Calculated properties

compound	space group	case	method	remark	result
Mg$_3$ZnGe$_2$Si$_2$N$_8$	P1, No. 1	-	r²SCAN	-	volume 11 Å³ per atom
PrNi$_2$Si$_3$	P6/mmm, No. 191	-	PET-OMat-S (machine-learned potential)	-	formation energy -0.6 eV per atom
LiIn	Pm$\bar{3}$m, No. 221	-	LAK	doubtful	density of states within about 0.2 eV of the Fermi level 0.267 states/eV per atom
NiCoAl	F$\bar{4}$3m, No. 216	-2.25% biaxial strain in the (001) plane	GGA-PBEsol	-	density of states within about 0.2 eV of the Fermi level 1.559 states/eV per atom; mean Fermi velocity 1.648 10⁵ m/s; spin polarisation near the Fermi level -65.68 %; largest spin moment on one atom 0.703 μB
Si$_2$GeSn	P$\bar{4}$m2, No. 115	+0.5% biaxial strain in the (110) plane	r²SCAN	-	volume 24 Å³ per atom
YOI (yttrium oxide iodide)	P4/nmm, No. 129	on the lattice of BiOI	optB88-vdW	-	hole mass (harmonic mean over directions) 0.756 m_e
CaCu5-type SrCu$_5$	-	-	GGA-PBEsol	without LO-TO splitting	highest zone-center phonon 256 cm⁻¹
Ga$_2$AlP$_3$	P3m1, No. 156	+1% biaxial strain in the (0001) plane	CHGNet 0.3.0 (machine-learned potential)	-	energy relative to the unstrained cell 1.284 meV/atom; mean in-plane stress, positive in tension 1.021 GPa